Relaxed structures from a DFT study of B on Si's site at the Si core of the Lomer edge dislocation in SiC (F-43m)

They can include metastable forms and reference structures, such as a clean host or a free molecule. Learned potentials proposed many of the starting structures, and made any amorphous part.

The defect in the dipole's cell (BC280Si279, charge -1), relaxed in r2SCAN:
560
Lattice="15.3561 -15.482 -1.5404 15.3562 15.482 1.5401 0 0 12.3218" pbc="T T T"
C 8.187 -4.098 -0.103
Si 15.315 -13.821 0
C 13.916 -12.653 0
C 16.97 -12.728 0
Si 15.745 -9.397 0
Si 18.827 -9.446 0
Si 12.734 -9.315 0
Si 9.727 -9.202 0
C 20.431 -8.355 0
C 14.276 -8.265 0
C 17.313 -8.306 0
C 8.187 -8.193 -0.001
C 11.269 -8.204 -0.001
Si 6.684 -5.12 -0.025
Si 9.691 -5.12 -0.025
Si 12.724 -5.068 -0.002
Si 15.725 -4.987 -0.001
Si 18.817 -4.948 0
Si 21.965 -4.88 0
Si 25.122 -4.881 0
C 5.179 -4.059 -0.001
C 11.196 -4.059 -0.002
C 14.16 -3.906 -0.001
C 17.212 -3.86 0
C 20.338 -3.791 0
C 26.75 -3.791 0
C 23.544 -3.693 0
Si 7.047 -1.078 -0.027
Si 9.329 -1.079 -0.027
Si 4.192 -0.682 -0.002
Si 12.182 -0.681 -0.002
Si 1.133 -0.584 0
Si 15.242 -0.584 0
Si 18.351 -0.515 0
Si 28.736 -0.515 0
Si 21.549 -0.363 0
Si 25.539 -0.364 0
C 15.067 -14.907 1.54
Si 14.072 -11.563 1.54
Si 17.123 -11.635 1.54
C 18.761 -10.564 1.539
C 15.664 -10.491 1.54
C 12.676 -10.373 1.54
Si 8.187 -7.169 1.534
Si 11.261 -7.172 1.533
Si 14.282 -7.194 1.539
Si 17.322 -7.193 1.54
Si 20.433 -7.206 1.54
Si 23.543 -7.21 1.54
C 6.649 -6.156 1.526
C 9.725 -6.157 1.526
C 12.776 -6.117 1.539
C 15.786 -6.082 1.54
C 18.866 -6.076 1.54
C 21.988 -6.037 1.54
Si 8.188 -3.18 1.493
Si 5.256 -3.019 1.535
Si 11.119 -3.019 1.535
Si 14.034 -2.822 1.539
Si 17.092 -2.758 1.54
Si 20.254 -2.666 1.54
Si 26.833 -2.666 1.54
Si 23.544 -2.537 1.54
C 9.604 -2.05 1.54
C 6.771 -2.05 1.54
C 3.931 -1.76 1.54
C 12.444 -1.76 1.54
C 15.462 -1.671 1.54
C 18.557 -1.612 1.54
C 28.53 -1.612 1.54
C 21.77 -1.48 1.54
C 25.317 -1.48 1.54
Si 6.239 1.418 1.533
Si 10.135 1.418 1.533
Si 3.051 1.592 1.539
Si 13.324 1.592 1.539
Si 16.416 1.661 1.54
Si 19.438 1.759 1.54
Si 27.649 1.759 1.54
Si 22.255 2.087 1.54
Si 24.832 2.087 1.54
C 8.187 2.402 1.539
C 4.783 2.647 1.538
C 11.592 2.647 1.538
C 14.761 2.754 1.54
C 17.814 2.829 1.54
C 20.701 3.048 1.54
C 26.387 3.048 1.54
C 23.544 3.323 1.54
Si 6.622 5.941 1.54
Si 9.753 5.941 1.54
Si 12.904 6.036 1.54
Si 15.986 6.084 1.54
Si 18.997 6.167 1.54
Si 22.004 6.28 1.54
C 8.187 7.109 1.54
C 11.299 7.127 1.54
C 14.418 7.176 1.54
C 17.455 7.217 1.54
C 20.462 7.278 1.539
Si 19.007 10.414 1.538
Si 12.914 10.533 1.54
Si 16.006 10.495 1.54
C 14.519 11.622 1.54
C 17.571 11.576 1.54
Si 15.314 -13.821 3.081
C 13.915 -12.652 3.081
C 16.969 -12.727 3.081
Si 15.745 -9.397 3.08
Si 18.827 -9.447 3.08
Si 12.732 -9.313 3.079
Si 9.726 -9.2 3.079
C 20.432 -8.355 3.08
C 14.276 -8.264 3.08
C 17.313 -8.306 3.08
C 8.187 -8.188 3.078
C 11.266 -8.199 3.077
Si 6.655 -5.154 3.074
Si 9.72 -5.154 3.074
Si 12.731 -5.071 3.079
Si 15.728 -4.989 3.08
Si 18.818 -4.949 3.08
Si 21.965 -4.881 3.08
Si 25.122 -4.881 3.08
C 8.187 -4.168 3.067
C 5.177 -4.058 3.08
C 11.197 -4.058 3.08
C 14.164 -3.907 3.08
C 17.214 -3.861 3.08
C 20.339 -3.791 3.08
C 26.749 -3.792 3.08
C 23.544 -3.693 3.08
Si 7.04 -1.047 3.075
Si 9.336 -1.048 3.075
Si 4.181 -0.682 3.079
Si 12.194 -0.682 3.079
Si 1.128 -0.584 3.08
Si 15.247 -0.584 3.08
Si 18.353 -0.515 3.081
Si 28.734 -0.515 3.08
Si 21.549 -0.363 3.081
Si 25.538 -0.363 3.081
C 5.898 0.373 3.08
C 10.476 0.373 3.08
C 2.8 0.512 3.081
C 13.575 0.512 3.08
C 16.663 0.575 3.081
C 19.76 0.672 3.081
C 27.327 0.673 3.081
C 22.725 1.069 3.081
C 24.362 1.069 3.081
Si 8.187 3.569 3.079
Si 4.908 3.753 3.079
Si 11.466 3.753 3.079
Si 14.608 3.847 3.08
Si 17.659 3.919 3.081
Si 20.61 4.102 3.081
Si 26.477 4.103 3.08
Si 23.544 4.291 3.08
C 6.596 4.779 3.08
C 9.778 4.779 3.08
C 12.97 4.917 3.08
C 16.067 4.991 3.08
C 19.055 5.109 3.081
C 22.013 5.271 3.081
C 25.074 5.271 3.08
Si 11.298 8.276 3.08
Si 14.409 8.288 3.08
Si 17.449 8.288 3.08
Si 20.47 8.31 3.073
C 9.743 9.445 3.08
C 12.865 9.406 3.08
C 15.945 9.399 3.08
C 18.955 9.365 3.079
Si 14.639 12.724 3.08
Si 17.696 12.66 3.079
C 16.269 13.811 3.08
C 15.067 -14.907 4.621
Si 14.071 -11.561 4.621
Si 17.123 -11.635 4.621
C 18.76 -10.564 4.622
C 15.664 -10.49 4.621
C 12.675 -10.37 4.621
Si 8.187 -7.175 4.621
Si 11.267 -7.179 4.621
Si 14.284 -7.195 4.621
Si 17.323 -7.194 4.621
Si 20.434 -7.206 4.621
Si 23.543 -7.211 4.621
C 6.643 -6.168 4.621
C 9.732 -6.168 4.621
C 12.778 -6.118 4.621
C 15.787 -6.083 4.621
C 18.866 -6.076 4.621
C 21.988 -6.037 4.621
Si 8.187 -3.175 4.621
Si 5.254 -3.018 4.621
Si 11.121 -3.018 4.621
Si 14.037 -2.822 4.621
Si 17.093 -2.759 4.621
Si 20.255 -2.666 4.621
Si 26.833 -2.667 4.621
Si 23.544 -2.537 4.621
C 6.771 -2.048 4.621
C 9.604 -2.049 4.621
C 3.93 -1.76 4.621
C 12.445 -1.76 4.621
C 15.464 -1.671 4.621
C 18.558 -1.612 4.621
C 28.529 -1.612 4.621
C 21.771 -1.48 4.621
C 25.317 -1.48 4.621
Si 6.234 1.427 4.621
Si 10.14 1.427 4.621
Si 3.048 1.594 4.621
Si 13.326 1.593 4.621
Si 16.417 1.661 4.621
Si 19.439 1.759 4.621
Si 27.649 1.759 4.621
Si 22.255 2.087 4.621
Si 24.832 2.087 4.621
C 8.187 2.405 4.621
C 4.78 2.651 4.621
C 11.595 2.651 4.621
C 14.762 2.755 4.621
C 17.816 2.83 4.621
C 20.701 3.049 4.621
C 26.386 3.049 4.621
C 23.544 3.323 4.621
Si 6.622 5.94 4.621
Si 9.753 5.94 4.621
Si 12.904 6.035 4.621
Si 15.986 6.084 4.62
Si 18.999 6.169 4.619
Si 22.005 6.282 4.619
C 8.187 7.108 4.621
C 11.299 7.127 4.621
C 14.417 7.175 4.621
C 17.455 7.218 4.62
C 20.465 7.283 4.617
Si 19 10.411 4.62
Si 12.913 10.533 4.621
Si 16.003 10.493 4.62
C 14.517 11.621 4.621
C 17.567 11.575 4.621
Si 15.315 -13.821 6.161
C 13.916 -12.652 6.161
C 16.97 -12.728 6.161
Si 15.745 -9.397 6.161
Si 18.827 -9.446 6.161
Si 12.732 -9.313 6.163
Si 9.726 -9.2 6.163
C 20.431 -8.355 6.161
C 14.276 -8.264 6.161
C 17.313 -8.306 6.161
C 8.187 -8.188 6.164
C 11.266 -8.199 6.165
Si 6.655 -5.154 6.168
Si 9.72 -5.154 6.168
Si 12.731 -5.071 6.162
Si 15.728 -4.989 6.161
Si 18.818 -4.949 6.161
Si 21.965 -4.881 6.161
Si 25.122 -4.881 6.161
C 8.187 -4.168 6.174
C 5.177 -4.058 6.161
C 11.197 -4.058 6.161
C 14.164 -3.907 6.161
C 17.214 -3.861 6.161
C 20.339 -3.791 6.161
C 26.749 -3.792 6.161
C 23.544 -3.693 6.161
Si 7.039 -1.048 6.167
Si 9.336 -1.048 6.167
Si 4.181 -0.682 6.163
Si 12.194 -0.682 6.162
Si 1.128 -0.584 6.162
Si 15.247 -0.584 6.161
Si 18.353 -0.515 6.161
Si 28.734 -0.515 6.161
Si 21.549 -0.363 6.161
Si 25.538 -0.364 6.161
C 5.898 0.373 6.162
C 10.476 0.373 6.162
C 2.8 0.512 6.161
C 13.575 0.512 6.161
C 16.663 0.575 6.161
C 19.76 0.672 6.161
C 27.327 0.673 6.161
C 22.725 1.069 6.161
C 24.362 1.068 6.161
Si 8.187 3.569 6.162
Si 4.908 3.753 6.163
Si 11.467 3.753 6.163
Si 14.608 3.847 6.162
Si 17.66 3.92 6.161
Si 20.611 4.104 6.161
Si 26.476 4.104 6.161
Si 23.544 4.292 6.161
C 6.596 4.78 6.162
C 9.779 4.779 6.162
C 12.97 4.917 6.162
C 16.067 4.991 6.161
C 19.056 5.112 6.161
C 22.014 5.274 6.161
C 25.073 5.274 6.161
Si 11.297 8.276 6.161
Si 14.408 8.288 6.161
Si 17.447 8.287 6.161
Si 20.464 8.303 6.161
C 9.743 9.445 6.161
C 12.864 9.406 6.161
C 15.944 9.399 6.161
C 18.953 9.364 6.161
Si 14.638 12.723 6.161
Si 17.694 12.66 6.161
C 16.267 13.811 6.161
C 15.07 -14.908 7.701
Si 14.072 -11.563 7.701
Si 17.123 -11.635 7.702
C 18.761 -10.564 7.701
C 15.664 -10.491 7.701
C 12.676 -10.373 7.701
Si 8.187 -7.169 7.707
Si 11.261 -7.172 7.709
Si 14.282 -7.194 7.702
Si 17.322 -7.193 7.702
Si 20.433 -7.206 7.701
Si 23.543 -7.21 7.701
C 6.649 -6.156 7.716
C 9.725 -6.156 7.716
C 12.776 -6.117 7.703
C 15.786 -6.082 7.702
C 18.866 -6.075 7.701
C 21.988 -6.037 7.701
Si 8.188 -3.179 7.749
Si 5.256 -3.019 7.707
Si 11.118 -3.019 7.706
Si 14.034 -2.822 7.702
Si 17.092 -2.758 7.701
Si 20.254 -2.666 7.701
Si 26.833 -2.666 7.701
Si 23.544 -2.537 7.701
C 9.604 -2.05 7.701
C 6.771 -2.05 7.701
C 3.931 -1.76 7.702
C 12.443 -1.76 7.701
C 15.462 -1.671 7.701
C 18.557 -1.612 7.701
C 28.53 -1.612 7.701
C 21.77 -1.48 7.701
C 25.317 -1.48 7.701
Si 6.239 1.418 7.708
Si 10.136 1.418 7.708
Si 3.05 1.592 7.703
Si 13.324 1.592 7.703
Si 16.416 1.661 7.701
Si 19.438 1.759 7.701
Si 27.649 1.759 7.701
Si 22.255 2.087 7.701
Si 24.832 2.087 7.701
C 8.187 2.402 7.703
C 4.783 2.647 7.704
C 11.592 2.647 7.704
C 14.761 2.754 7.702
C 17.815 2.829 7.701
C 20.701 3.049 7.701
C 26.386 3.049 7.701
C 23.544 3.323 7.701
Si 6.622 5.941 7.702
Si 9.753 5.941 7.702
Si 12.904 6.036 7.702
Si 15.986 6.085 7.702
Si 18.999 6.169 7.703
Si 22.005 6.282 7.703
C 8.187 7.109 7.701
C 11.299 7.127 7.701
C 14.418 7.176 7.702
C 17.455 7.218 7.702
C 20.465 7.283 7.705
Si 19 10.411 7.702
Si 12.913 10.533 7.701
Si 16.003 10.493 7.702
C 14.517 11.621 7.701
C 17.567 11.575 7.701
Si 15.316 -13.821 9.241
C 13.917 -12.653 9.241
C 16.97 -12.728 9.241
Si 15.745 -9.397 9.241
Si 18.827 -9.446 9.241
Si 12.734 -9.315 9.241
Si 9.727 -9.202 9.242
C 20.431 -8.355 9.241
C 14.276 -8.265 9.242
C 17.313 -8.306 9.241
C 8.187 -8.193 9.242
C 11.269 -8.204 9.242
Si 12.724 -5.068 9.244
Si 15.725 -4.987 9.242
Si 18.817 -4.948 9.242
Si 21.965 -4.88 9.241
Si 25.122 -4.88 9.241
C 5.179 -4.059 9.243
C 11.196 -4.059 9.243
C 14.16 -3.906 9.242
C 17.212 -3.86 9.242
C 20.338 -3.791 9.241
C 26.75 -3.791 9.241
C 23.544 -3.693 9.241
Si 4.192 -0.682 9.244
Si 12.182 -0.682 9.244
Si 1.133 -0.584 9.242
Si 15.242 -0.584 9.242
Si 18.351 -0.515 9.241
Si 28.736 -0.515 9.241
Si 21.549 -0.364 9.241
Si 25.539 -0.364 9.241
C 5.906 0.358 9.248
C 10.468 0.358 9.248
C 2.804 0.51 9.242
C 13.57 0.51 9.242
C 16.661 0.574 9.242
C 19.759 0.672 9.241
C 27.328 0.672 9.241
C 22.725 1.068 9.241
C 24.363 1.068 9.241
Si 8.187 3.568 9.243
Si 4.908 3.754 9.242
Si 11.466 3.754 9.242
Si 14.608 3.847 9.242
Si 17.659 3.919 9.241
Si 20.61 4.103 9.241
Si 26.477 4.103 9.241
Si 23.544 4.291 9.241
C 6.596 4.78 9.242
C 9.778 4.78 9.242
C 12.97 4.918 9.242
C 16.066 4.991 9.242
C 19.054 5.109 9.241
C 22.013 5.271 9.241
C 25.074 5.271 9.241
Si 11.298 8.276 9.242
Si 14.409 8.289 9.242
Si 17.449 8.288 9.242
Si 20.47 8.31 9.249
C 9.743 9.445 9.242
C 12.865 9.406 9.242
C 15.945 9.4 9.242
C 18.955 9.365 9.243
Si 14.639 12.724 9.242
Si 17.696 12.66 9.242
C 16.269 13.811 9.242
Si 6.684 -5.12 9.267
Si 9.691 -5.12 9.267
C 8.187 -4.098 9.345
Si 7.047 -1.078 9.269
Si 9.329 -1.079 9.269
C 15.07 -14.908 10.781
Si 14.073 -11.563 10.781
Si 17.123 -11.635 10.781
C 18.761 -10.564 10.781
C 15.665 -10.491 10.781
C 12.677 -10.373 10.782
Si 8.187 -7.172 10.782
Si 11.264 -7.177 10.782
Si 14.282 -7.194 10.782
Si 17.322 -7.193 10.782
Si 20.433 -7.206 10.782
Si 23.543 -7.21 10.782
C 6.642 -6.173 10.782
C 9.733 -6.174 10.782
C 12.777 -6.118 10.782
C 15.786 -6.082 10.782
C 18.866 -6.075 10.782
C 21.988 -6.036 10.782
B 8.187 -3.145 10.781
Si 5.306 -3.016 10.782
Si 11.069 -3.016 10.782
Si 14.016 -2.821 10.782
Si 17.086 -2.758 10.782
Si 20.252 -2.666 10.782
Si 26.835 -2.666 10.782
Si 23.544 -2.537 10.782
C 6.874 -2.137 10.782
C 9.501 -2.138 10.782
C 3.962 -1.761 10.782
C 12.412 -1.761 10.782
C 15.45 -1.671 10.782
C 18.553 -1.612 10.782
C 28.534 -1.612 10.781
C 21.769 -1.48 10.781
C 25.318 -1.48 10.781
Si 6.236 1.419 10.782
Si 10.138 1.419 10.782
Si 3.051 1.592 10.782
Si 13.323 1.592 10.782
Si 16.415 1.661 10.782
Si 19.438 1.759 10.781
Si 27.65 1.759 10.781
Si 22.255 2.087 10.781
Si 24.832 2.087 10.781
C 8.187 2.403 10.782
C 4.782 2.649 10.782
C 11.593 2.649 10.782
C 14.761 2.754 10.782
C 17.814 2.829 10.781
C 20.701 3.048 10.781
C 26.387 3.048 10.781
C 23.544 3.323 10.781
Si 6.622 5.941 10.782
Si 9.753 5.941 10.782
Si 12.904 6.036 10.782
Si 15.986 6.084 10.782
Si 18.997 6.167 10.782
Si 22.004 6.28 10.782
C 8.187 7.109 10.782
C 11.299 7.127 10.782
C 14.418 7.176 10.782
C 17.455 7.217 10.782
C 20.462 7.278 10.782
Si 19.007 10.414 10.784
Si 12.914 10.534 10.782
Si 16.006 10.495 10.783
C 14.519 11.622 10.782
C 17.571 11.576 10.782
C 5.906 0.358 12.316
C 10.468 0.358 12.316
C 2.804 0.51 12.322
C 13.57 0.51 12.321
C 16.661 0.574 12.322
C 19.759 0.672 12.322
C 27.328 0.672 12.322
C 22.725 1.068 12.322
C 24.363 1.068 12.322
Si 8.187 3.568 12.321
Si 4.908 3.754 12.321
Si 11.466 3.754 12.321
Si 14.607 3.847 12.322
Si 17.658 3.918 12.322
Si 20.61 4.102 12.322
Si 26.478 4.102 12.322
Si 23.544 4.29 12.322
C 6.596 4.78 12.322
C 9.778 4.78 12.322
C 12.97 4.918 12.322
C 16.066 4.991 12.322
C 19.054 5.109 12.322
C 22.013 5.27 12.322
C 25.074 5.27 12.322
Si 11.298 8.276 12.322
Si 14.409 8.289 12.322
Si 17.449 8.288 12.322
Si 20.467 8.305 12.322
C 9.743 9.445 12.322
C 12.865 9.406 12.322
C 15.945 9.399 12.322
C 18.954 9.364 12.322
Si 14.645 12.724 12.322
Si 17.715 12.661 12.322
C 16.281 13.811 12.322
